| compound | symmetry | case | functional | remark | result |
|---|---|---|---|---|---|
| hydrogenated amorphous carbon (a-C:H, 36 at.% H, C96H54 cell) | - | reaction C=C + NH3 → C(NH2)-CH of one molecule with one C=C bond, for one 1.32 Å C=C bond taken as typical, the attacked C having 3 C neighbours and the other double-bonded C having 3 C neighbours at 116°, 126° to the bond axis | rev-vdW-DF2 on r²SCAN+rVV10 geometries | not checked against measurements; the glass is a bond-switching model | energy of the molecular precursor state relative to the gas-phase molecule plus the empty glass -0.39 eV |
| ZrSi2 (zirconium disilicide) | Cmcm, orthorhombic | beryllium diffusion by exchange with a vacancy, substitutional on the Si site, bound to V_Si, lattice parameters c < a < b | RPBE on r²SCAN geometries | not checked against measurements; activation energies built on it missed their lab check | migration energy along [001] 1.23 eV; upper-bound activation energy for migration in three dimensions 1.58 eV; highest transition-state energy among the impurity hops, referenced to the ground-state impurity–vacancy complex 1.23 eV |
| clean Ag(111) | - | band of the antisymmetric N-C stretch of CH3 bonded to N (mixed with the rock of CH3 bonded to N; one mode per cell) at the reacting site after the step SiMe3(NMe2) → SiMe3* + NMe2*, in-plane cell area of 1.2 nm² | GGA-PBEsol | not checked against measurements; the product may have lower forms | IR intensity per cell with the field normal to the surface 0.0 km/mol |
| H interstitial near the Al2O3–Si(001) interface | - | 6.3 Å into the amorphous Al2O3 from interface 1, the upper (001) face of Si against Al2O3, bonded to 1 O at charge +1, bonded to 2 Al at charge -1 | HSE06 | one site in one model; its depth differs with its charge | net spin moment, q = -1 0.00 μ_B; d(H–Al), shortest bond of the H atom, q = -1 1.715 Å; partial charge of the hydrogen atom from intrinsic atomic orbitals, charge state -1 -0.25 e |
| Si-H bond cleavage in SiH2(CH3)-H, a cluster model of H-rich SiC or SiCO, by aqueous HF2⁻ | - | explicit solvation by 3 further H2O, 1 mol dm⁻³ etchant, by an associative mechanism | ωB97M-V/C-PCM//B3LYP-D4 | this method missed its lab check | ΔG‡ at 25 °C (maximum rise in G from the reactants or any prior minimum) 79.2 kJ mol⁻¹; base-10 logarithm of the per-bond Eyring rate in s⁻¹ at 25 °C and an etchant concentration of 1 mol L⁻¹ -1.1 |
| monoclinic ZrO2(001) hydroxylated to 7.5 bridged OH groups/nm² | - | N atom (in C6H18HfN3; bonded to 2 C and Hf, and to Zr of the surface) of the adsorbed product of the step O-H* + Hf(NMe2)4 → O-Hf(NMe2)3* + HNMe2, coverage 0.93 × 10¹⁴ cm⁻² | r²SCAN on r²SCAN+rVV10 geometries | the product may have lower forms | Q_Bader of N (ground state) -1.29 e; N Bader charge (core-hole state, incl. hole charge) -1.21 e; change in adsorbate Bader electron population from the ground state to the core-hole state (overestimates electron transfer) 0.21 |
| NH2/OH/NH-terminated a-Si2N2O (1.7, 3.4 and 3.4 groups/nm², respectively) | - | etch step (*N)(*O)2SiF + HCl(g) → (*N)(*O)SiClF + *OH (HCl breaking the Si-O back bond), reacting Si (pre-reaction bonds Si–F 1.59, Si–O 1.62/1.62, Si–N 1.70 Å), 1.62 Å bond broken, 1.18 nm² slab cell | transition-state theory on RPBE//r²SCAN+rVV10 | r2SCAN+rVV10 missed its lab check on barriers; its edge-sharing tetrahedra may be unusually reactive; one patch of a glass that a learned potential made; one site of one small amorphous model; the surface is metastable, as it has a lower form | common logarithm of the rate in s⁻¹ per empty site for crossing the barrier from the gas at 1 Torr and 25 °C -20.5; common logarithm of the rate in s⁻¹ per empty site for crossing the barrier from the gas at 1 Torr and 250 °C -10.8; common logarithm of the rate in s⁻¹ per empty site for crossing the barrier from the gas at 1 Torr and 600 °C -5.6 |
| In-Ga-Zn oxide (amorphous, 1:3:6 metal atomic ratio) | - | O atom (neighbours Ga at 1.80 Å (which has 4 O), Zn at 1.94 Å (4 O), Zn at 1.99 Å (4 O)), quenched structure 7, no defects | r²SCAN ΔSCF | not checked against measurements; a learned potential made the glass | E_B(O 1s) − ⟨E_B(O 1s, defect-free film)⟩ -0.39 eV |
| Ta3N5 (tritantalum pentanitride) | Cmcm, orthorhombic | tantalum-site erbium, Wyckoff 4c, CN = 6 (N), d_avg = 2.08 Å, μ_i = μ_i(elemental phase) | rev-vdW-DF2 with HSE06 band edges | a lower state may be missing; the guest's 4f shell is frozen; not checked against measurements | energy of defect formation with the Fermi level at the gap centre 0.88 eV; ground-state defect charge for E_F − E_V = E_g/2 -2 e |
| clean InP(111)A-(2×2) surface | - | reaction SiH4(g) → SiH3* + H* (dissociative adsorption; SiH3 goes to the P atom and H to the In atom) at two bonded surface atoms (bare In and bare P), A = 1.80 nm² per surface cell | r²SCAN+rVV10 | - | Bader charge on the reacting In atom in the transition state 0.93 e; Bader charge on the reacting P atom in the transition state -0.95 e; Bader charge on the reacting Si atom in the transition state 2.60 e; Bader charge on the reacting H atom in the transition state -0.60 e |
| rutile germanium(IV) oxide | P4_2/mnm, tetragonal | germanium-site scandium, charge 0, spin 1/2, about Cs symmetry, nucleus: Sc with 6 O at 1.96 to 2.16 Å, part of the defect, 2.16 Å from the atom with the most spin | r²SCAN on HSE06 geometries | transition-metal guests' couplings missed their lab check | ⁴⁵Sc isotropic hfc constant -10.1 MHz; b(⁴⁵Sc) (where A_∥ = a + 2b) 0.25 MHz |
| SiH(OH)-Si + H2SO5 reaction (aqueous Si-Si oxidation, Si(100) modeled as an edge of the H-terminated Si10 cage) | - | 3 additional explicit water molecules, 1 M preassociated etchant, stepwise oxidation | ωB97M-V/SMD//B3LYP-D4 | this method missed its lab check | electronic energy change on forming the reactant complex from the isolated reactants -40.3 kJ mol⁻¹; electronic energy of the first saddle point (Si–O bond making with 2 H transfers) relative to the separated-reactant asymptote 42.9 kJ mol⁻¹; electronic energy of the intermediate adduct with respect to the isolated reactants 35.1 kJ mol⁻¹; ΔE_TS2 vs. isolated reactants, Si-O formation + Si-Si scission + O-O scission + H transfer 44.3 kJ mol⁻¹; electronic energy ΔE of the product complex referenced to the free reactants -552.4 kJ mol⁻¹ |
| clean m-HfO2(-111) | - | one impact of a neutral 50 eV Xe atom, normal incidence, impact line 0.80 Å from an O atom 1.2 Å below the top and 1.59 Å from a Hf atom 1.2 Å below the top, slab at 0 K | r²SCAN molecular dynamics | one trajectory, not a mean | max. Xe depth relative to the highest host atom (positive below, negative above) 2.11 Å; closest-approach distance r_min of the projectile to any hafnium atom 1.95 Å; closest-approach distance r_min of the projectile to any oxygen atom 1.89 Å; highest recoil energy among the slab's oxygen atoms 6.90 eV; highest recoil energy among the slab's hafnium atoms 10.02 eV |
| Ir(111), with a quarter layer of O in fcc hollows (2×2) | - | surface Ir atom (bonded to 9 Ir, and to Cl of the adsorbate; 1.2 Å below the adsorbate-free surface's top heavy atom) beside intact adsorbed SiMe2Cl2, coverage 0.98 per nm² | RPBE ΔSCF on r²SCAN+rVV10 geometries | its lab check passed, but had no case like this; at best metastable, as a reacted form is lower | binding energy of the Ir 4f7/2 photoemission line (zero at the Fermi level, calibrated using one measured line) 60.32 eV; Ir 4f7/2 chemical shift referenced to the substrate's own Ir 4f7/2 line -0.49 eV |
| Al2O3/GaN(0001) stack | - | N atom (bonded to 1 H at 1.01 Å and 3 Ga at 1.95 to 1.97 Å; bonded to the added H; 1.2 Å into the GaN from the interface at the Ga face (0001) of GaN) at interstitial H (charge +1; 2.2 Å into the GaN from the interface at the Ga face (0001) of GaN) in a stack | r²SCAN ΔSCF on HSE06 geometries | atoms' shifts narrowly missed their lab check; one small model of the interface; the glass has partly ordered | N 1s core-level shift relative to the mean binding energy inside defect-free GaN 1.31 eV |
| aqueous cleavage of the Ge-Ge bond of Ge(OH)2-Ge on an edge of a ten-atom cage cut from germanium and capped with H, as on a (100) face (a cluster model of germanium) by OH⁻ | - | explicit solvation by 3 further H2O, 1 mol dm⁻³ etchant, by an associative mechanism | ωB97M-V/SMD//B3LYP-D4 | this method missed its lab check | product-complex free energy at 25 °C, referenced to the free reactants 14.2 kJ mol⁻¹ |
| excess Au atom in non-crystalline Si2N2O | - | in the -1 charge state, mean over the most stable site of each cell | r²SCAN | a learned potential made the glass | net Bader charge of Au -0.65 e; total spin moment M_tot 0.0 μ_B |
| orthorhombic Hf0.5Zr0.5O2(100) slab supported on non-crystalline SiO2 | - | O atom (bonded to 3 Si at 1.80 to 1.86 Å; 4.7 Å from the defect's centre; 4.7 Å into the amorphous SiO2 from the other interface) at an O vacancy (charge +2; 4.6 Å into the amorphous SiO2 from the interface) in a stack | r²SCAN ΔSCF on HSE06 geometries | atoms' shifts narrowly missed their lab check; one small model of the interface; the alloy is an ordered stand-in; atoms move off their sites; not converged with the cell's size | ΔBE (O 1s, same atom, with defect minus without) 2.66 eV |
| clean GaAs (110) | - | reaction PH3(g) → PH2* + H* (dissociative adsorption; PH2 goes to the In atom and H to the As atom) at two bonded surface atoms (bare In and bare As), A = 1.35 nm² per surface cell | r²SCAN+rVV10 | not checked against measurements | reaction energy relative to the separated reactants -0.48 eV |
| a-SiO2 with F coverage of 4.1 nm⁻² | - | C atom (bonded to 2 H, N and C) of intact adsorbed BuNH2, coverage 0.69 × 10¹⁴ cm⁻² | HSE06 ΔSCF on r²SCAN+rVV10 geometries | not checked against measurements; one small patch, and a learned potential made the glass; the surface is metastable, as it has a lower form | core-level C 1s binding-energy shift (relative to C bonded to 2 H, N and C in gaseous BuNH2) 1.36 eV |
| Ru (elemental ruthenium) | P6_3/mmc, hexagonal | ordered Rh-for-Ru substitution (1 per 16 Ru sites), neutral Ru15Rh supercell, space group P-6m2 | r²SCAN | good to about 1 Å³ | ΔV per Rh atom vs. the undoped host 0.1 Å^3 |
| Ge–Si bond oxidation reaction between GeH(SiH3)2-SiH3 (cluster representation of SiGe) and the aqueous H2O2/HCl system | - | 3 additional explicit water molecules, 1 M preassociated etchant, single-step oxidation | PBE0-D3(BJ)/SMD//B3LYP-D4 | this method missed its lab check; ωB97M-V's barriers for Ge and SiGe are far above those from measured etch rates | ΔG‡ at 25 °C (maximum rise in G from the reactants or any prior minimum) 124.9 kJ mol⁻¹; log10 of the Eyring rate constant per bond (s⁻¹) at 25 °C and 1 M preassociated etchant -9.1 |
| InAlP2 (P-4m2) with 6.25% C substitution for P (1.4×10²¹ cm⁻³) | - | neutral dopants arranged periodically in an ordered alloy, fixed undoped r2SCAN cell, without spin-orbit interaction | r²SCAN | not checked against measurements | number of free holes per dopant atom 1 |
| Co | Fm-3m | Pt on Co's site | GGA-PBEsol | - | on-site magnetic moment of the solute 0.3 μ_B; defect-induced change in total magnetic moment -1.5 μ_B |
| Pca2₁ ZrO2 with 3.12% Y on cation sites and 1.56% Cl on anion sites | - | zero external stress, one Zr31YO63Cl SQS supercell, one domain, index 1 for the long axis and 3 for the polar axis, pointing along P relative to fluorite | r²SCAN+rVV10 | - | e33^clamped-ion 0.63 C m⁻²; ionic contribution to the piezoelectric coefficient e33 -2.32 C m⁻²; clamped-ion elastic constant C33 411 GPa |
| reaction SiH3N(CH3)2* → N(CH3)2* + SiH3* on Si-terminated IrSi(011) (axes b < a < c) precovered with 19.1 Ir per nm² | - | in-plane cell area 1.57 nm² | r²SCAN+rVV10//rev-vdW-DF2 | the same calculation in rev-vdW-DF2 missed its lab check on clean surfaces' barriers; only an estimate, as no saddle converged; a reactant or product has no intact minimum; the clean surface's value is doubtful; further bonds break past the saddle | ΔΔE_TS (covered − clean, each vs. gas phase) -0.26 eV |
| Si(ads) on the Fe2P-type Pd2Si(11-20) surface (Pd termination) | - | ideal bulk truncation, energetically most favorable termination | RPBE | the same calculation in r2SCAN missed its lab check on pure metals' adatoms; a lower path may exist; no saddle was resolved above the path's highest minimum; the saddle point is unconfirmed; this ideal face wouldn't be stable in equilibrium; the crystal distorts easily, so it may depend on the cell | migration energy along [001] 0.83 eV; E_a of diffusion ∥ [001], formation energy included, stoichiometric crystal at 300 °C 1.06 eV; E_m along [001] (from the lowest metastable state on the path) 0.29 eV; diffusion barrier E_m perpendicular to [001] 0.96 eV; effective diffusion barrier across [001], formation energy plus migration barrier, stoichiometric crystal at 300 °C 1.18 eV |
| amorphous Ga2O3 | - | O atom (bonded to 3 Ga; 3.63 Å from the defect) at interstitial H (charge -1; as a hydroxyl; nearest metals Ga at 2.3 Å, Ga at 2.3 Å, Ga at 2.4 Å, Ga at 2.5 Å and Ga at 2.9 Å) | r²SCAN | such values missed their lab check; a learned potential made the glass; metals trap two of the electrons; includes a lasting rearrangement of the glass | ¹⁷O quadrupole coupling constant (C_Q) 5.60 MHz; η_Q 0.25 |
| C on Si's site near the interface of SiO2 on 4H-SiC(1-100) | - | 0.3 Å into the amorphous SiO2 from interface 1, at a site bonded to 1 C + 3 O | HSE06 | one site in one model | net spin moment, q = +1 1 μ_B; d(C–O), shortest bond of the C atom, q = +1 1.271 Å; partial charge of the carbon atom from intrinsic atomic orbitals, charge state +1 0.80 e; Hirshfeld spin on the main spin-bearing atom, C, q = +1 0.55 μ_B |
| N DB with two Ga back bonds and one Al back bond near the Si3N4/Al0.25Ga0.75N interfaces on the polar faces | - | 0.8 Å into the Al0.25Ga0.75N from interface 2, the N face, (000-1), of Al0.25Ga0.75N against Si3N4, total charge 0, reaction: N-H + H′2 → N-H′ + HH′ | HSE06 | one path at one site in one model; more than one step, with one saddle converged; not checked against measurements | energy of the activated complex (ref. charge-neutral passivated site alone and free H2) 2.13 eV |
| amorphous In-Ga-Zn oxide (In:Ga:Zn = 1:1:2) | - | O atom (neighbours Zn at 1.83 Å (which has 3 O), Ga at 1.86 Å (4 O), Ga at 1.91 Å (4 O); 3.4 Å from the defect) at an O vacancy (charge +2; the missing O was bonded to 2 In and 2 Zn; nearest metals Zn at 1.8 Å, In at 2.3 Å, In at 2.3 Å, Zn at 2.8 Å and Ga at 3.3 Å) | HSE06 on r²SCAN geometries | such values missed their lab check; a learned potential made the glass | ¹⁷O quadrupole coupling constant (C_Q) 3.17 MHz; η_Q 0.42 |
| dissociation of adsorbed CH3CH2OH into adsorbed CH2CH2OH and H on N(CH3)2-precovered Mo(110) (4.5 N(CH3)2 per nm²) | - | in-plane cell area 1.12 nm² | r²SCAN+rVV10//rev-vdW-DF2 | the same calculation in rev-vdW-DF2 missed its lab check on clean surfaces' barriers; the layer rearranges into a higher form than its reference, and a lower one may exist | transition-state energy relative to the adsorbed reactant 0.99 eV; reverse reaction barrier with respect to separately adsorbed products 1.32 eV; apparent activation energy relative to the gas-phase reactant 0.63 eV |